alpha-Ta2C by PBEsol → heat of formation -0.7 eV per atom [measured: formation enthalpy = -210 kJ/mol (298.15 K)]
Cd2SbPS6 (space group Cm), 2D sheet, 1 layer by PET-MAD-S 1.6+D3(BJ) (machine-learned potential) → heat of formation -0.4 eV per atom
Sn6Ge8Si5C (space group Pm) by SevenNet-0 (machine-learned potential) → heat of formation 0.2 eV per atom
Ge3C5 (space group P-43m) by rSCAN → heat of formation 0.7 eV per atom
PdPt3Al3Ge (space group P1) by MACE-MPA-0 (machine-learned potential) → heat of formation -0.8 eV per atom
Pb2TeSe (space group Pmc21) by LDA (remark: doubtful: it includes the strain energy of another functional's geometry) → heat of formation -0.4 eV per atom
CoNiAl2 (space group P21) by optB88-vdW (remark: doubtful: it includes the strain energy of another functional's geometry) → heat of formation -0.5 eV per atom
Fe2NiO3 (space group I4/mmm) by PBE → heat of formation -0.7 eV per atom
α-Ga2O3 (space group R-3c) by SevenNet-0+D3(BJ) (machine-learned potential) → heat of formation -1.9 eV per atom [measured: Ga2O3 (C2/m): formation enthalpy = -1083.5 kJ/mol (298 K)]
HfZr2Ni3Sn3 (space group Imm2) by PBEsol → heat of formation -0.7 eV per atom
Mo3ReS8 (space group Pmm2) by r²SCAN+rVV10 → heat of formation -0.9 eV per atom
Mg2TiGeO6 (space group R3) by RPBE (remark: doubtful: it includes the strain energy of another functional's geometry) → heat of formation -2.3 eV per atom